Computed values

When a Hf atom (bonded to 7 O at 1.99 to 2.62 Å; 0.3 Å into the amorphous HfO2 from the interface) in a stack of amorphous Al<sub>2</sub>O<sub>3</sub> capped with amorphous HfO<sub>2</sub> is calculated with hybrid DFT (HSE06) (remark: one small model of the interface), the IAO-derived net atomic charge q(Hf) in the ground state is 1.60 e.
We ran optB88-vdW on rev-vdW-DF2 geometries on an ordered monolayer of the thiol C8H18S (R-SH → RS* + H*, R = octyl, H* on a surface anion) on bare rutile SnO2(110) (2.33 molecules per square nanometre, with 1 in the computational cell) (remark: not checked against measurements; sensitive to the slab's thickness) and found that its energy of reaction per attached molecule starting from the unfunctionalised substrate and the gas (negative if downhill) is -2.84 eV.
We ran binary-encounter-Bethe (BEB) theory on Hartree-Fock orbitals with an ωB97M-V threshold on gaseous RhCp(SMe2) (name: (cyclopentadienyl)(dimethyl sulfide)rhodium) (remark: not checked against measurements; Hartree-Fock's electronic state may differ from DFT's; a ground state's spin is unsure) and found that its 8 eV total electron ionisation (EI) cross-section is 0.548 Å², its 10 eV total electron ionisation (EI) cross-section is 1.60 Å², its 12 eV total electron ionisation (EI) cross-section is 3.10 Å², its 15 eV total electron ionisation (EI) cross-section is 5.76 Å², its 20 eV total electron ionisation (EI) cross-section is 11.1 Å² and its 30 eV total electron ionisation (EI) cross-section is 19.0 Å².
We ran DFT (r2SCAN) on an O atom (bonded to 3 In and 1 Ga; 3.04 Å from the defect) at interstitial H (charge +1; as a hydroxyl; nearest metals Ga at 2.4 Å, In at 2.5 Å, In at 2.7 Å, In at 2.9 Å and In at 3.0 Å) in amorphous InGaZnO4 (remark: such values missed their lab check; a learned potential made the glass) and found that its C_Q(¹⁷O) is 3.63 MHz and its EFG tensor asymmetry is 0.78.
When acetic acid adsorbed on clean TiN(100) (slab cell with a surface area of 1.16 nm²) is calculated with r2SCAN+rVV10 (remark: its electronic state is in doubt), the shortest adsorbate–surface O–Ti distance (O of the adsorbate, Ti of the surface) is 2.17 Å, the shortest adsorbate–surface H–N distance (H of the adsorbate, N of the surface) is 1.56 Å, the maximum adsorption-induced O–H bond stretching in the molecule is 9 % and the net Bader charge of the adsorbed molecule is -0.11 e.
We ran hybrid DFT (HSE06) on a dangling bond on twofold Si-coordinated N with H added near the Si<sub>2</sub>N<sub>2</sub>O/Si(001) interface (z = 0.4 Å into amorphous Si<sub>2</sub>N<sub>2</sub>O, with z = 0 at interface 1) (remark: one site in one model) and found that its total spin moment in charge state +1 is 1 Bohr magnetons and its maximum Hirshfeld spin moment on a single atom (Si), charge state +1 is 0.22 Bohr magnetons.
When selenium atom replacing zirconium in a free-standing 1T-ZrSe<sub>2</sub> monolayer is calculated with dielectric-dependent range-separated hybrid r2SCAN (remark: the defect holds the carrier little better than the perfect sheet does; such values missed their lab check), the ε(0/+2) − E<sub>v</sub> is -0.09 eV, the E<sub>c</sub> − ε(0/+2) is 1.91 eV and the absolute (+2/0) transition level (vacuum level = 0) is -6.58 eV.
When a Cl atom (bonded to 3 Cu of the surface; one of 3 alike) of reacted SnCl4 (split into Cl2Sn (on Cu) and 2 × Cl (on Cu)) on pristine Cu(111) (surface coverage 1.14 nm⁻²) is calculated with r2SCAN ΔSCF on r2SCAN+rVV10 geometries (remark: not checked against measurements; other products may be lower), the chemical shift of the chlorine 2p3/2 binding energy relative to chlorine bonded to tin in SnCl<sub>4</sub> vapour, corrected by adding the work function of the adsorbate-free surface is -3.13 eV, the initial-state component of the Cl 2p3/2 binding energy shift with respect to Cl bound to Sn in gaseous SnCl<sub>4</sub>, vacuum-referenced by adding the adsorbate-free surface's work function is -0.26 eV and the final-state contribution to the Cl 2p3/2 core-level shift relative to Cl bonded to Sn in gas-phase SnCl<sub>4</sub>, with the work function of the adsorbate-free surface added is -2.87 eV.
When substitutional Cl on the O site in amorphous In-Zn-O (In:Zn = 1:2) (charge -1, as a chloride ion, with two electrons trapped near it, with Cl bonded to Zn at 2.35 Å, Zn at 2.59 Å, In at 2.76 Å) is calculated with DFT (r2SCAN) (remark: a learned potential made the glass; in a larger cell the conduction band may take its electrons), the highest harmonic wavenumber of the defect with the host atoms frozen is 243 1/cm and the AIM charge q(Cl) of that atom is -0.69 e.
We ran ωB97M-V//ωB97X-D3(BJ) on the gas-phase addition WOF4 + SiH4 → W(SiH3)(OH)F4 (remark: not checked against measurements) and found that its activation enthalpy at 298 K relative to the separated reactants on the singlet surface is 209.7 kJ mol⁻¹.
We ran binary-encounter-Bethe (BEB) theory on Hartree-Fock orbitals with an ωB97M-V threshold on gaseous NbO(OMe)2 (name: dimethoxooxoniobium) (remark: not checked against measurements; Hartree-Fock's electronic state may differ from DFT's) and found that its peak electron-impact total ionization cross section (TICS) is 13.9 Å² and its electron impact energy at maximum σ<sub>ion</sub> is 87 eV.
When one Cr atom on a free-standing trigonal-prismatic (1H) NbS<sub>2</sub> monolayer missing one S atom from its upper face is calculated with RPBE on rev-vdW-DF2 geometries (remark: not checked against measurements; assumes that the spin changes freely), the ΔE‡ for downward passage through the sheet, relative to the landing site on the upper face is 1.96 eV and the permeation barrier through the sheet from the lower side, relative to the adsorption site where the atom lands is 1.95 eV.
We ran ωB97M-V/SMD//B3LYP-D4 with no outer waters on the reaction [VO<sub>2</sub>(H<sub>2</sub>O)<sub>4</sub>]⁺ + C<sub>2</sub>H<sub>4</sub>O<sub>2</sub> ⇌ [VO<sub>2</sub>(C<sub>2</sub>H<sub>4</sub>O<sub>2</sub>)(H<sub>2</sub>O)<sub>3</sub>]⁺ + H<sub>2</sub>O in aqueous solution (ligand, in any protonation state: acetate) (remark: not checked against measurements, and ωB97M-V/SMD's mean absolute error on binding constants is 8.1 log units) and found that its log_10 K (25 °C) is -0.4 and its standard reaction Gibbs energy at 25 °C is 2.2 kJ mol⁻¹.
We ran rev-vdW-DF2 on splitting of chemisorbed CH<sub>2</sub>C(CH<sub>2</sub>)NH<sub>2</sub> into adsorbed CH<sub>2</sub>C(CH<sub>2</sub>)NH and a hydrogen adatom on Si-terminated NiSi<sub>2</sub>(111) and found that its TS N···H distance (bond cleavage) is 1.49 Å, its magnitude of the imaginary frequency at the transition state in the rigid-slab approximation is 765 1/cm, its net Bader charge on the adsorbate in the activated complex is -1.30 e and its ZPE(TS) − ZPE(reactant state) is -0.19 eV.
When the fourth transition state in the aqueous cleavage of the Si-N bond of Si(NH2)2(OH)-NHSiH3 (a cluster model of silicon nitride) by water (helped by F⁻) (3 further explicit waters, etchant at 1 mol/L, associative path; at this point: H transfer) is calculated with ωB97M-V/SMD//B3LYP-D4, the Si(central)–N(leaving) Wiberg index is 0.39, the partial charge on the central Si from IAO population analysis is 1.76 e and the IAO-derived partial atomic charge on the N being displaced is -0.95 e.
When (2,4-dimethylpentadienyl)(ethylcyclopentadienyl)ruthenium adsorbed on a full inhibitor layer of aniline (bound by aniline → C6H6N* + ½ H2; 1.9 per nm²) on bare Ru(0001) (1.57 nm² cell) is calculated with optB88-vdW//r2SCAN+rVV10 (remark: not checked against measurements), the E<sub>ads</sub> of the molecule (negative = bound) is -1.14 eV.
When one Ne atom in Nb<sub>2</sub>O<sub>5</sub> in the amorphous state (lowest-energy solute site in one amorphous cell, centred 2.75 Å from the nearest atom of the solute-free host, minimum solute–host separation r(Ne–O) = 2.81 Å) is calculated with PBE0-D3(BJ) on r2SCAN+rVV10 geometries (remark: not checked against measurements; a learned potential made the glass), the insertion energy (from the gas phase, negative when bound) is -0.01 eV.
We ran DD-PBE0 on r2SCAN+rVV10 geometries on perovskite-type SrSnO<sub>3</sub> ((111) layer biaxially strained by +2%, P21/c space group) (remark: not checked against measurements) and found that its calculated bandgap energy is 3.8 eV.
We ran hybrid DFT (HSE06) on a mercury-for-hafnium substitution (Hg<sub>Hf</sub>) in baddeleyite-type hafnium(IV) oxide (global-minimum configuration found for each charge state) (remark: the supercell may bias an open shell's anisotropy; not checked against measurements) and found that its ΔE<sub>f</sub> (q = -1, E<sub>F</sub> = E<sub>VBM</sub>) at a hydrostatic volume change ΔV/V<sub>0</sub> = -1.5% is 163 meV, its strain-induced shift in formation energy under -2% in-plane biaxial strain on (001), q = -1, E<sub>F</sub> = E<sub>VBM</sub> is 364 meV, its change in defect formation energy at -1% strain under uniaxial stress along [100], charge state -1, Fermi level at the VBM is 92 meV and its change in defect formation energy at +1% strain under uniaxial stress along [100], charge state -1, Fermi level at the VBM is -102 meV.
We ran DFT (PBEsol) on the band of the antisymmetric C-H stretch of CH3 bonded to N (the higher in wavenumber of 2 such; 3 modes per cell) at the reacting site after the step Si-H* + Hf(NMe2)4 → Si-Hf(NMe2)3* + HNMe2 on H:Si<sub>0.5</sub>Ge<sub>0.5</sub>(100)-2×1 with both atoms of every dimer singly H-terminated (A<sub>cell</sub> = 1.2 nm²) (remark: not checked against measurements; one random arrangement of the alloy; the product may have lower forms) and found that its IR intensity per cell from the dynamic dipole normal to the surface is 3.2 km/mol.
We ran RPBE-D3//r2SCAN+rVV10 on Si(100)-(2×1) with one Cl on each dimer atom and adsorbed H<sub>2</sub>S (associative (non-dissociative) adsorption at 0.85 nm⁻²) (remark: not checked against measurements) and found that its adsorption energy, defined as E(adsorbate/surface) − E(surface) − E(free adsorbate) is -0.16 eV.
When the reaction N-H* + MoO2Cl2 → N-MoO2Cl* + HCl at a full inhibitor layer of acetylacetone (enol) (bound by Hacac + NH2* → C5H7O2* + NH3; 3.4 per nm²) on amorphous Si<sub>3</sub>N<sub>4</sub> with surface densities of 4.3 NH<sub>2</sub> and 4.3 NH per nm² (slab cell with a surface area of 1.16 nm²) is calculated with r2SCAN+rVV10 (remark: not checked against measurements; from a constrained structure, not a true saddle; its edge-sharing tetrahedra may be unusually reactive; one patch of a glass that a learned potential made; the slab has a lower form), the saddle-point energy relative to the isolated reactants is 2.84 eV and the transition-state energy relative to the adsorbed state is 3.85 eV.
When ZrO<sub>2</sub> (polar orthorhombic Pca2₁) doped with Nd on 6.25% of the cation sublattice and charge-balanced by vacancies on 1.56% of O sites (0 GPa, one Zr<sub>30</sub>Nd<sub>2</sub>O<sub>63</sub> quasirandom supercell, lowest of the unconstrained ferroelectric switching paths found, 32 formula units) is calculated with DFT-LDA (remark: not checked against measurements), the ferroelectric switching barrier is 24.2 meV per formula unit.
When the reaction SiHCl3(g) → SiHCl2* + Cl* (dissociative adsorption) at the two atoms of one dimer (bare Si and bare Si) on Si(001)-(2×1) with H on the surrounding sites and one subsurface Ga atom right under the reaction site (lateral cell area of 2.36 nm²) is calculated with HSE06-D3(BJ)//r2SCAN+rVV10 (remark: r2SCAN+rVV10 missed its lab check on barriers), the forward reaction barrier from the adsorbed state is 0.55 eV, the energy of the transition state above the separated reactants is 0.00 eV, the reverse barrier is 1.83 eV and the overall activation energy, largest rise from any state to a later one is 0.55 eV.
We ran r2SCAN with a full core hole on an O atom (neighbours Zn at 1.85 Å (which has 3 O), Zn at 1.90 Å (4 O), Zn at 1.94 Å (4 O); 2.81 Å from the defect) at an O vacancy (charge 0; the missing O was bonded to 1 In, 1 Ga and 1 Zn; nearest metals Ga at 1.7 Å, In at 1.8 Å, Zn at 2.5 Å, Zn at 3.3 Å and Zn at 3.5 Å) in In-Ga-Zn oxide (amorphous, 1:3:6 metal atomic ratio) (1 eV line broadening, absolute energy scale set by the measured peak of ZnO) (remark: not checked against measurements; a learned potential made the glass) and found that its absolute height of the 1st of 3 peaks in the oxygen K-edge absorption spectrum is 0.88 Mb, its O K-edge XAS peak cross-section (peak 2 of 3) is 0.47 Mb and its photoabsorption cross-section σ at the 3rd of 3 O K-edge peaks is 0.40 Mb.
When a free-standing 1.74 nm diameter [100] nanowire of CoAl in Pm-3m (60 atoms per repeat, as Al30Co30) is calculated with r2SCAN on rescaled PBEsol geometries, the max. site magnetic moment is 1.79 Bohr magnetons, the minimum local magnetic moment (negative if antiparallel to the largest) is -1.79 Bohr magnetons and the sum of local magnetic moments per 60-atom cell is 0.01 Bohr magnetons.
We ran r2SCAN-D4//ωB97X-D3(BJ) on the dissociative attachment process e + GaCl<sub>2</sub>(OH) → Cl + GaCl(OH)⁻ in the gas phase (remark: not checked against measurements) and found that its 0 K thermochemical limit for the reaction is 1.59 eV.
When the gas-phase dissociative electron attachment e⁻ + SiF3(NMe2) → SiF2(NMe2) + F⁻ is calculated with ωB97M-V//ωB97X-D3(BJ) (remark: not checked against measurements), the 0 K thermochemical limit for the reaction is 3.66 eV.
When Al–Ga co-doped polar o-phase Hf<sub>0.5</sub>Zr<sub>0.5</sub>O<sub>2</sub> (Pca2_1) with Al on 3.12% and Ga on 3.12% of cation sites, compensated by vacancies on 1.56% of O sites (cell and ions relaxed to zero stress, single Hf<sub>15</sub>Zr<sub>15</sub>AlGaO<sub>63</sub> SQS cell) is calculated with HSE06 on r2SCAN+rVV10 geometries (remark: not checked against measurements), the calculated bandgap energy (counting any defect levels) is 5.2 eV.
When Si–C bond cleavage in the SiC or SiCO cluster model Si(OH)<sub>3</sub>-CH<sub>2</sub>SiH<sub>3</sub> by F⁻ in aqueous solution (1 further explicit water, etchant at 1 mol/L, associative path) is calculated with ωB97M-V/C-PCM//B3LYP-D4 (remark: this method missed its lab check; the change with temperature is unreliable; B3LYP-D4 and ωB97M-V disagree, so the saddle may be misplaced; with so few waters the separated reactants lie too high, so the etchant seems too reactive), the per-bond log10 TST rate (rate in s⁻¹) for 1 M etchant at T = 80 °C is -2.5.
We ran DFT (r2SCAN) on ZrO<sub>2</sub>:Ge (6.25 cat%) in the monoclinic P21/c phase (in-plane lattice fixed to the polar phase's (111) plane at +2% biaxial strain, most stable orientation of this phase, one Zr<sub>30</sub>Ge<sub>2</sub>O<sub>64</sub> special quasirandom structure) (remark: not checked against measurements) and found that its shortest pseudocubic lattice parameter is 4.981 Å, its middle pseudocubic lattice parameter is 5.185 Å and its longest pseudocubic lattice parameter is 5.313 Å.
We ran r2SCAN+rVV10 on tetragonal (P42/nmc) Hf0.5Zr0.5O2 with Y on 3.12% of the cation sites, Gd on 3.12% of the cation sites and compensating vacancies on 1.56% of the O sites (stress-free, one quasi-random Hf15Zr15YGdO63 cell) (remark: not checked against measurements) and found that its orientationally averaged ε<sub>∞</sub> is 4.89.